Calculated properties

A free-standing 1.14 nm thick (110) film of copper (Fm$\bar{3}$m, No. 225) (slab of 9 atomic layers, ordered Cl adlayer (5.5 atoms/nm²) on the top surface) was studied in r2SCAN meta-GGA, where its relaxed interlayer spacing (layers 1 and 2 from the top) equals 1.269 Å, its relaxed interlayer spacing (layers 2 and 3 from the top) equals 1.227 Å and its relaxed interlayer spacing (layers 3 and 4 from the top) equals 1.300 Å.